First-principles data

Calculations on a bilayer of boron phosphide on WSSe (Se-W-S from the bottom) sliding from AbA Ba to AbA Cb stacking (sites lettered from the bottom, anions in capitals, strained to a common lattice) with LDA (remark: not checked against measurements; the LDA lacks long-range dispersion) yield an interlayer binding energy (in AbA Cb stacking) of 13.25 meV/Å². Calculations on ZrSSe over ZrS2 (S, Zr and Se planes from the bottom up) under AbC AbC-to-AbC BcA sliding (site letters run upward, cations lowercase and anions uppercase, layers constrained to equal in-plane lattice constants) with LDA (remark: not checked against measurements; the LDA lacks long-range dispersion) yield an interlayer binding energy per unit area in AbC AbC stacking of 12.68 meV/Å^2. With rev-vdW-DF2, we obtain for 3L InSe (stacking sequence AbbA CaaC AccA, from the bottom) (registry given bottom first, anions in caps) (remark: not checked against measurements; sensitive to the choice of valence shells) a per-interface interlayer cohesive energy of 15.68 meV/Å^2. Calculations on a 5-layer MoS2 stack with AbA CaC AbA BcB CaC stacking (registry given bottom first, anions in caps) with optB86b-vdW (remark: not checked against measurements; this method probably binds layers somewhat too strongly) yield a per-interface interlayer cohesive energy of 25.23 meV/Å^2. With optB86b-vdW, we obtain for a 5-layer stack of WSe2 in AbA BcB CbC BcB AbA stacking (sites lettered from the bottom, anions in capitals) (remark: not checked against measurements; sensitive to the choice of valence shells) a per-interface interlayer cohesive energy of 25.13 meV/Å^2. With optB86b-vdW, we obtain for a bilayer of GaSe-type GaInS2 (S-Ga-In-S from the bottom) on ZrS2 sliding from AbC AbbA to AbC BccB stacking (site letters run upward, cations lowercase and anions uppercase, layers constrained to equal in-plane lattice constants) (remark: not checked against measurements; this method probably binds layers somewhat too strongly) an interlayer binding energy (in AbC AbbA stacking) of 20.65 meV/Å², an E_barrier for interlayer sliding out of AbC AbbA stacking of 24.53 meV per unit cell, a sliding barrier per area out of AbC AbbA stacking of 2.082 meV/Å^2 and a sliding barrier out of AbC BccB stacking of 7.13 meV per unit cell. Calculations on 5-layer WS2 with AbA BcB CbC AcA CaC stacking (registry given bottom first, anions in caps) with optB86b-vdW (remark: not checked against measurements; this method probably binds layers somewhat too strongly) yield a per-interface interlayer cohesive energy of 25.26 meV/Å^2. With optB86b-vdW, we obtain for trilayer MoS2–WS2–WS2 stacked AbA–BaB–AbA from the bottom up (site letters run upward, cations lowercase and anions uppercase, layers constrained to equal in-plane lattice constants) (remark: not checked against measurements; this method probably binds layers somewhat too strongly) a per-interface interlayer cohesive energy of 25.27 meV/Å^2.